H-terminated Si(110), reaction GaCl3(g) + H* → GaCl2* + HCl(g) (exchange with a surface group; the two bonds swap partners) at a surface Si atom, 1.25 nm² slab cell by transition-state theory on RPBE//r2SCAN+rVV10 (remark: not checked against measurements; a higher saddle may lie on the way; other bonds change too) → log10 of the rate of crossing the barrier in s⁻¹ (from the gas at 1 Torr, per free site, 400 °C) -10.9, log10 of the rate of crossing the barrier in s⁻¹ (from the gas at 1 Torr, per free site, 600 °C) -7.9, log10 of the rate of crossing the barrier in s⁻¹ (from the gas at 1 Torr, per free site, 800 °C) -5.9, log10 of the rate of crossing the barrier in s⁻¹ (from the gas at 1 Torr, per free site, 1000 °C) -4.5
(101)-oriented α-cristobalite SiO2 with 4.9 single surface silanol groups per square nanometer, etch step (*CH2)SiF2(CH3) + HF(g) → *CH3 + SiF3(CH3)(g) (HF breaking the last Si-C back bond), periodic slab with a lateral area of 1.63 nm² by transition-state theory on HSE06-D3(BJ)//r2SCAN+rVV10 with a ωB97M-V cluster correction (remark: r2SCAN+rVV10 missed its lab check on barriers) → log10 of the rate of crossing the barrier in s⁻¹ (from the gas at 1 Torr, per free site, 25 °C) -20.3, log10 of the rate of crossing the barrier in s⁻¹ (from the gas at 1 Torr, per free site, 250 °C) -10.4, log10 of the rate of crossing the barrier in s⁻¹ (from the gas at 1 Torr, per free site, 600 °C) -5.1, log10 of the rate constant of crossing the barrier in s⁻¹ (from the adsorbed state, 25 °C) -19.9, log10 of the rate constant of crossing the barrier in s⁻¹ (from the adsorbed state, 250 °C) -6.0, log10 of the rate constant of crossing the barrier in s⁻¹ (from the adsorbed state, 600 °C) 1.4
Si(110) surface with its remaining dangling bonds terminated by H, reaction SiH4(g) → SiH3* + H* (dissociative adsorption; SiH3 goes to the Ge atom and H to the Si atom) at two bonded surface atoms (bare Si and bare Ge), 1.25 nm² slab cell by transition-state theory on HSE06-D3(BJ)//r2SCAN+rVV10 with a CCSD(T) cluster correction (remark: r2SCAN+rVV10 missed its lab check on barriers) → log10 of the rate of crossing the barrier in s⁻¹ (from the gas at 1 Torr, per free site, 400 °C) 0.2, log10 of the rate of crossing the barrier in s⁻¹ (from the gas at 1 Torr, per free site, 600 °C) 0.8, log10 of the rate of crossing the barrier in s⁻¹ (from the gas at 1 Torr, per free site, 800 °C) 1.2, log10 of the rate of crossing the barrier in s⁻¹ (from the gas at 1 Torr, per free site, 1000 °C) 1.5, log10 of the rate constant of crossing the barrier in s⁻¹ (from the adsorbed state, 400 °C) 7.7, log10 of the rate constant of crossing the barrier in s⁻¹ (from the adsorbed state, 600 °C) 8.6